Calculated properties

orthorhombic hafnium titanate (HfTiO4) (Pmma, No. 51), (100)-oriented surface, 5.8 Å film by DFT (r2SCAN) => mean nearest-neighbour distance 1.908 Å, vertical distance between the film's topmost and bottommost nuclei 4.760 Å, minimum interatomic distance 1.758 Å
2H-tungsten ditelluride, two-dimensional crystal, 1 layer by rev-vdW-DF2 => orientationally averaged effective hole mass (harmonic average) 0.417 m0
tetragonal AuCu2Ti (P4/mmm, No. 123) by DFT-PBEsol => density of states N(E) averaged over approximately E_F ± 0.2 eV 0.806 states/eV per atom, average Fermi velocity 2.574 10⁵ m/s, spin polarization ratio near the Fermi energy 23.78 %, elastic stiffness coefficient c11 162.5 GPa, elastic stiffness coefficient c12 167.5 GPa, elastic stiffness coefficient c13 139.3 GPa
Se6Ti2Zr, two-dimensional crystal by DFT-PBE (remark: doubtful) => density of states N(E) averaged over approximately E_F ± 0.4 eV 0.227 states/eV per atom
WMo2 (Fmmm), (100) surface, 6.3 Å film by DFT (r2SCAN) => WF 3.93 eV
chalcopyrite copper aluminum diselenide, neutral V_Se, 32-atom cell, from the pure elements by vdW-DF-cx => defect formation enthalpy ΔH_f 3.26 eV
monoclinic Hf2Se3Te3Zr (Cm, No. 8) by PBE+D3(BJ) => a-axis lattice constant 14.43 Å, lattice constant b 3.800 Å, c lattice constant 9.229 Å, crystal density 7.340 g cm⁻³, mean nearest-neighbour distance 2.729 Å, angle between the a and c axes of the conventional cell 107.2 °
orthorhombic Ba2O3Pd (Immm, No. 71), (100)-oriented surface, 5.8 Å film by DFT (r2SCAN) => surface formation energy 1.37 J/m²